1. InGaZnO4 (amorphous, quench rate = 270 K/ps), O atom (bonded to 1 In, 1 Ga and 1 Zn; to 2 In, 1 Ga and 1 Zn without the defect; 2.51 Å from the defect) at an O vacancy holding one H (charge -1; as H on metal; the missing O was bonded to 2 In and 2 Ga; nearest metals Ga at 1.8 Å, Ga at 2.3 Å, In at 2.5 Å, Zn at 3.4 Å and In at 3.5 Å): HSE06 on r2SCAN geometries (remark: such values missed their lab check; a learned potential made the glass; the structure isn't a minimum in HSE06; it may ionize in a larger cell; metals trap two of the electrons, and in HSE06 such forms are almost never as stable as charge +1; includes a lasting rearrangement of the glass) C_Q (e²qQ/h) of ¹⁷O 6.02 MHz